First-principles data

Ba5OSe4 (I4) | r2SCAN and r2SCAN+rVV10 | n_o 2.168 | refractive index for polarisation parallel to the c-axis 2.173
wurtzite beryllium telluride (P6_3mc) | r²SCAN | n_o 2.602 | refractive index for polarisation parallel to the c-axis 2.636 [experiment: BeTe (F-43m): refractive index 2.65 (at 589 nm)]
Rb6HgSe4 (P6_3mc) | r²SCAN | n_o 1.964 | refractive index for polarisation parallel to the c-axis 1.987
ZnGa2SeS3 (P1) | r²SCAN | RI for light linearly polarised in the direction θ = 89° (from z), φ = −132° (from x) 2.396 | RI for light linearly polarised in the direction θ = 73° (from z), φ = −42° (from x) 2.403 | RI for light linearly polarised in the direction θ = 17° (from z), φ = 136° (from x) 2.427
CsAsF4 (cesium tetrafluoroarsenite) (P2_1) | r²SCAN | RI for light linearly polarised in the direction θ = 32° (from z), φ = 180° (from x) 1.440 | n_b 1.462 | RI for light linearly polarised in the direction θ = 58° (from z), φ = 0° (from x) 1.502
FeSi4As4 (P1) | r²SCAN | RI for light linearly polarised in the direction θ = 42° (from z), φ = −22° (from x) 3.913 | RI for light linearly polarised in the direction θ = 84° (from z), φ = 75° (from x) 3.985 | RI for light linearly polarised in the direction θ = 48° (from z), φ = 170° (from x) 4.143
In2Te2S (Imm2) | r²SCAN | refractive index n_a (E ∥ a) 2.821 | n_b 2.880 | refractive index for polarisation parallel to the c-axis 2.665
HfSnO4 (I-4m2) | r²SCAN | n_o 1.948 | refractive index for polarisation parallel to the c-axis 1.962
ZnMoTeO6 (P21212) | r2SCAN and r2SCAN+rVV10 | refractive index n_a (E ∥ a) 2.206 | n_b 2.256 | refractive index for polarisation parallel to the c-axis 1.972
CuCdAlTe3 (Cm) | r2SCAN and r2SCAN+rVV10 | n_b 2.858 | RI for light linearly polarised in the direction θ = 54° (from z), φ = 0° (from x) 2.914 | RI for light linearly polarised in the direction θ = 36° (from z), φ = 180° (from x) 2.932
MgZnTi2O6 (R3) | r²SCAN | n_o 2.283 | refractive index for polarisation parallel to the c-axis 2.037
BaAu2SiSeS3 (P1) | r2SCAN and r2SCAN+rVV10 | RI for light linearly polarised in the direction θ = 67° (from z), φ = −91° (from x) 2.380 | RI for light linearly polarised in the direction θ = 24° (from z), φ = 103° (from x) 2.446 | RI for light linearly polarised in the direction θ = 85° (from z), φ = 1° (from x) 2.612
BaSr2Y6O12 (P-6) | r²SCAN | n_o 1.970 | refractive index for polarisation parallel to the c-axis 1.994
NaTb(SO4)2·H2O (P3_121) | r²SCAN | n_o 1.580 | refractive index for polarisation parallel to the c-axis 1.636
Zn2NF (zinc nitride fluoride) (Pna2_1) | r²SCAN | refractive index n_a (E ∥ a) 1.850 | n_b 1.807 | refractive index for polarisation parallel to the c-axis 1.860
MgZn2Te3 (Cc) | r²SCAN | n_b 2.588 | RI for light linearly polarised in the direction θ = 69° (from z), φ = 0° (from x) 2.590 | RI for light linearly polarised in the direction θ = 21° (from z), φ = 180° (from x) 2.599